DFT results

crystal & space group & method & result \\
\hline
CaPd4ZnSn2 & R-3m & r2SCAN meta-GGA & interband contribution to ε2 at 0.5 eV 33; interband contribution to ε2 at 0.75 eV 17; interband contribution to ε2 at 1 eV 16; interband contribution to ε2 at 1.25 eV 12; interband contribution to ε2 at 1.5 eV 9.5; interband contribution to ε2 at 2 eV 7.6 \\
ScNb5Mo6 & Immm & r2SCAN meta-GGA & interband contribution to ε2 at 0.5 eV 163; interband contribution to ε2 at 0.75 eV 70; interband contribution to ε2 at 1 eV 42; interband contribution to ε2 at 1.25 eV 31; interband contribution to ε2 at 1.5 eV 20; interband contribution to ε2 at 2 eV 19 \\
barium zinc aluminum germanide Ba2Zn3AlGe4 & P-4m2 & r2SCAN meta-GGA & interband contribution to ε2 at 0.5 eV 19; interband contribution to ε2 at 0.75 eV 15; interband contribution to ε2 at 1 eV 14; interband contribution to ε2 at 1.25 eV 14; interband contribution to ε2 at 1.5 eV 15; interband contribution to ε2 at 2 eV 21 \\
yttrium palladium silver germanide Y2Pd3AgGe4 & P-4m2 & r2SCAN meta-GGA & interband contribution to ε2 at 3 eV 9.8; interband contribution to ε2 at 5 eV 7.3 \\
YTi2Ga4 & I4/mmm & r2SCAN meta-GGA & interband contribution to ε2 at 3 eV 13; interband contribution to ε2 at 5 eV 13 \\
Sr2RhC2 & P-3m1 & r2SCAN meta-GGA & interband contribution to ε2 at 3 eV 5.0; interband contribution to ε2 at 5 eV 3.5 \\
C3 N3 Ti8 Zn2 & P-3m1 & r2SCAN meta-GGA & interband contribution to ε2 at 0.5 eV 55; interband contribution to ε2 at 0.75 eV 48; interband contribution to ε2 at 1 eV 34; interband contribution to ε2 at 1.25 eV 30; interband contribution to ε2 at 1.5 eV 24; interband contribution to ε2 at 2 eV 18 \\
intermetallic YMg9Cu3 & C2/m & r2SCAN meta-GGA & interband contribution to ε2 at 0.5 eV 128; interband contribution to ε2 at 0.75 eV 63; interband contribution to ε2 at 1 eV 40; interband contribution to ε2 at 1.25 eV 26; interband contribution to ε2 at 1.5 eV 20; interband contribution to ε2 at 2 eV 19 \\
intermetallic Ti6CrRh5 & Cmmm & r2SCAN meta-GGA & interband contribution to ε2 at 0.5 eV 53; interband contribution to ε2 at 0.75 eV 30; interband contribution to ε2 at 1 eV 27; interband contribution to ε2 at 1.25 eV 30; interband contribution to ε2 at 1.5 eV 31; interband contribution to ε2 at 2 eV 29 \\
barium palladium gold germanide Ba3Pd2Au2Ge4 & Immm & r2SCAN meta-GGA & interband contribution to ε2 at 0.5 eV 38; interband contribution to ε2 at 0.75 eV 17; interband contribution to ε2 at 1 eV 18; interband contribution to ε2 at 1.25 eV 31; interband contribution to ε2 at 1.5 eV 26; interband contribution to ε2 at 2 eV 9.2 \\
Sr2Mg3Ag & R-3m & r2SCAN meta-GGA & interband contribution to ε2 at 0.5 eV 77; interband contribution to ε2 at 0.75 eV 35; interband contribution to ε2 at 1 eV 33; interband contribution to ε2 at 1.25 eV 22; interband contribution to ε2 at 1.5 eV 16; interband contribution to ε2 at 2 eV 6.6 \\
ytterbium beryllium silicide YbBe2Si2 & P4/nmm & r2SCAN meta-GGA & interband contribution to ε2 at 3 eV 16; interband contribution to ε2 at 5 eV 12 \\
strontium zinc germanide SrZnGe3 & I4mm & r2SCAN meta-GGA & interband contribution to ε2 at 0.5 eV 47; interband contribution to ε2 at 0.75 eV 24; interband contribution to ε2 at 1 eV 19; interband contribution to ε2 at 1.25 eV 12; interband contribution to ε2 at 1.5 eV 9.2; interband contribution to ε2 at 2 eV 14 \\
intermetallic Ba2Ag5Al5 & Pmmm & r2SCAN meta-GGA & interband contribution to ε2 at 0.5 eV 57; interband contribution to ε2 at 0.75 eV 31; interband contribution to ε2 at 1 eV 22; interband contribution to ε2 at 1.25 eV 23; interband contribution to ε2 at 1.5 eV 23; interband contribution to ε2 at 2 eV 19 \\
Cu3Zn2 & Fdd2 & r2SCAN meta-GGA & interband contribution to ε2 at 3 eV 11; interband contribution to ε2 at 5 eV 5.4 \\
Y2VZnN & P4/mmm & r2SCAN meta-GGA & interband contribution to ε2 at 3 eV 11; interband contribution to ε2 at 5 eV 7.4 \\